| Compound | Space group | System | Method | Remark | Result | lab value |
|---|---|---|---|---|---|---|
| Ga2Ir2ScLa | P-3m1 | - | DFT-r2SCAN | - | field gradient Vzz (Ir) 29.8 ×10²¹ V/m²; field gradient's asymmetry (Ir) 0.00; quadrupole coupling size (Ir) 588 MHz; highest NQR line (Ir) 294 MHz | - |
| stibnite antimony sulfide | Pnma | using the r2SCAN-rVV10 relaxed structure | G0W0 and the Wannier-Mott model, for the lowest exciton, which may be dark or indirect | estimated for the indirect exciton, with the direct one at 2.00 eV, and with the binding by the Wannier–Mott model | calculated optical gap 1.87 eV | band gap = 1.7 eV (antimonite) |
| BaYAuTeSe2 | Cmcm | - | r2SCAN+rVV10 | - | field gradient Vzz (Au) 6.69 ×10²¹ V/m²; field gradient's asymmetry (Au) 0.54; quadrupole coupling size (Au) 88.4 MHz; highest NQR line (Au) 46.3 MHz | - |
| Pt(SO4)2 | C2/m | - | r2SCAN+rVV10 | - | rms displacement along one axis at 0 K (Pt) 0.032 Å; rms displacement along one axis at 0 K (S) 0.044 Å; rms displacement along one axis at 0 K (O) 0.061 Å | - |
| SnSb2Te4 | R-3m | - | r2SCAN + SOC | The undoped crystal's own electrons and holes change the coefficient by 10 μV/K or more up to 10¹⁸ per cm³ at 300 K, up to 10¹⁹ at 600 K and up to 10²⁰ at 900 K, and the second set's often at heavier doping and lower temperature too. Those values hang on the gap, and on giving electrons and holes the same relaxation time. r2SCAN usually makes a gap too narrow. HSE06 gives these bands a gap of 0.12 eV | undoped conductivity over relaxation time (a, 300 K) 0.35 ×10¹⁸ per Ω m s; undoped conductivity over relaxation time (a, 600 K) 2.1 ×10¹⁸ per Ω m s; undoped conductivity over relaxation time (a, 900 K) 6.0 ×10¹⁸ per Ω m s; undoped conductivity over relaxation time (c, 600 K) 0.67 ×10¹⁸ per Ω m s; undoped conductivity over relaxation time (c, 900 K) 2.5 ×10¹⁸ per Ω m s | - |
| trigonal SiO2(10-10)/rhombohedral MgB9N(0001) interface | - | - | r2SCAN+rVV10 | - | work of separation 2.46 J/m²; interface dipole -0.04 eV | - |
| Ca2N2At | C2/c | - | r2SCAN shifted to the HSE06 gap | - | refractive index at 589 nm 2.25 | - |
| HfS2 on BiTeCl | - | - | r2SCAN+rVV10 with HSE06 band edges | - | electron barrier from the lower sheet into the upper 0.963 eV | - |
| CuRhBa4 | P2/m | - | r2SCAN+rVV10 | - | resistivity times mean free path along worst axis 58.9 ×10⁻¹⁶ Ω m² | - |
| AuSb2O6 | P42/mnm | - | DFT-r2SCAN | - | field gradient Vzz (Au) 30.6 ×10²¹ V/m²; field gradient's asymmetry (Au) 0.18; quadrupole coupling size (Au) 404 MHz; highest NQR line (Au) 203 MHz | - |
| Ge4Sb2Te7 | R-3m | 121Sb Mössbauer spectrum | r2SCAN+rVV10 | - | quadrupole coupling (Sb) -0.33 mm/s; field gradient Vzz (Sb) 0.74 ×10²¹ V/m²; field gradient's asymmetry (Sb) 0.00 | - |
| Y4RhAl | F-43m | neutral Al vacancy, Al-rich | DFT-r2SCAN | ends as Rh on Al's site, 4.9 Å from a vacancy of Rh | change of net moment 0.0 μB | - |